Simulation summary

Crystal & Symmetry & Case & Method & Remark & E_f [eV] \\
\hline
CdMgO2 & R-3m, No. 166 & neutral V_Mg defect, Mg-rich conditions & r2SCAN meta-GGA & - & 8.45 \\
CrB-type manganese monoboride & - & neutral V_Mn defect, Mn-rich conditions & r2SCAN meta-GGA & - & 2.85 \\
Sc2GaN & R-3m & neutral Ga vacancy, Ga-rich & r2SCAN meta-GGA & - & 1.94 \\
Zn4Pd4La3 & Immm, No. 71 & neutral V_Pd defect, Wyckoff 4i, x = 0, y = 0, z = 0.22, palladium-rich growth & r2SCAN meta-GGA & - & 1.79 \\
Sn2RhCa & Cmcm, No. 63 & neutral V_Ca defect, Ca-rich conditions & r2SCAN meta-GGA & - & 2.58 \\
Fe3Ge & Fm-3m & neutral Ge vacancy, Ge-rich & r2SCAN meta-GGA & ends as Fe on Ge's site beside a vacancy of Fe & 0.47 \\
rutile NiF2 & P42/mnm & neutral Ni vacancy, Ni-rich & r2SCAN+U & - & 7.20 \\
Nb5Si3 (pentaniobium trisilicide) & P63/mcm, No. 193 & neutral V_Si defect, Si-rich conditions & r2SCAN meta-GGA & - & 3.76 \\